Formula & Space group & Case & Functional & Remark & Result \\
\hline
SiOCN (amorphous, 11 at% H, model formula Si40O40N18C10H14) & - & reaction Si-C + HCl → Si-Cl + H-C of one molecule with one Si-C bond, 1.98 Å bond selected for a low-energy activated complex, first shell of 3 O and 1 C for the attacked Si, 2 H and 2 Si for the leaving C, Si–C–neighbor angles 101°, 102°, 140° & r²SCAN+rVV10 & barely checked against measurements; the glass is a bond-switching model; probably about 0.2 eV too low, to judge by coupled cluster on molecules; a higher saddle may lie on the way & activation energy relative to the molecule's lowest-energy state next to the bond 0.54 eV \\
zinc blende ZnS & F-43m, No. 216 & vacant sulfur site (Vac_S), N↑ − N↓ equivalent to 0 μB at q = 0 and 1 μB at q = -1 & DD-r²SCAN & from an extrapolated curve; such values missed their lab check & relaxation energy in charge state -1, from the equilibrium geometry of charge state 0 0.86 eV; Huang–Rhys factor S for relaxation in charge state -1 from the geometry of charge state 0 51 \\
AlH(CH3)2(a) → AlH(CH3)(a) + CH3(a) on Al-terminated Al3Ta(110) with 8.6 adsorbed CH3 per nm² & - & lateral cell area: 1.4 nm² & optB88-vdW//rev-vdW-DF2 & the same calculation in rev-vdW-DF2 missed its lab check on clean surfaces' barriers; the layer has a lower arrangement that the search missed; the surface itself rearranges; the layer rearranges into a higher form than its reference, and a lower one may exist; any barrier to entering the layer is left out; only an estimate, as no saddle converged; a reactant or product has no intact minimum & transition-state energy relative to the gas-phase reactant 0.06 eV \\
gaseous NiPr2 & - & name: diisopropylaminyl radical & binary-encounter-Bethe (BEB) theory on G0W0 levels//ωB97X-D3(BJ) & not checked against measurements & total electron-impact ionization cross section at 70 eV 19.7 Å²; total electron-impact ionization cross section at 100 eV 19.2 Å²; total electron-impact ionization cross section at 200 eV 15.2 Å²; total electron-impact ionization cross section at 500 eV 8.86 Å²; total electron-impact ionization cross section at 1000 eV 5.35 Å² \\
regular Si-Si bond with an added H atom near the SiO2/relaxed Si0.25Ge0.75(001) interface & - & z = 0.7 Å into Si0.25Ge0.75, with z = 0 at interface 2 & r²SCAN & one site in one model; the passivant doesn't stay bonded at the defect; the defect moves or rebonds away from this site; its rebonding leaves an atom further out short of a bond; the same calculation in HSE06 missed its lab check & energy of the +1/-1 transition level relative to the valence-band edge of Si0.25Ge0.75 0.21 eV \\
planar-constrained hexagonal h-GaN with 8.33% of the cations replaced by Mg and 8.33% by Zr & - & wz (0001) in-plane lattice, ε∥ = +2%, 1 SQS, Ga40Mg4Zr4N48 & LDA & not checked against measurements & a-axis lattice parameter 3.271 Å; c 4.763 Å \\
amorphous InGaZnO4 surface with 6.9 OH groups per nm² & - & band of the Si-H stretch of SiH3 bonded to O (the highest in wavenumber of 3 such; one mode per cell) at the reacting site before the step O-SiH3* + H2O → O-SiH2(OH)* + H2 (earlier: SiH3(NiPr2) binds at O-H and loses NiPr2 as HNiPr2), A_cell = 1.2 nm² & r²SCAN+rVV10 & such values missed their lab check in r2SCAN+rVV10; one small patch, and a learned potential made the glass & harmonic wavenumber 2231 1/cm; fundamental frequency in the Morse oscillator model 2153 1/cm; harmonic band position after H → D exchange 1606 1/cm \\
the reaction Ta(N(CH3)2)5* → Ta(N(CH3)2)4* + N(CH3)2* on N-terminated ε-TaN(10-11) & - & - & harmonic transition-state theory on r²SCAN+rVV10//rev-vdW-DF2 & the same calculation in rev-vdW-DF2 missed its lab check on barriers & log10 of the forward rate constant in s⁻¹ at 200 °C 10.4; log10 of the forward rate constant in s⁻¹ at 300 °C 10.9; log10 of the forward rate constant in s⁻¹ at 400 °C 11.3; log10 of the reverse rate coefficient in s⁻¹ per surface site at 300 °C, for unit coverages of the reacting species -12.0 \\